DFT results

## Dy3SiS2 (space group Immm)
r2SCAN results
density: 7.18 g/cm³
energy above competing phases: -3 meV/atom
states at Fermi level: 0.25 per eV per atom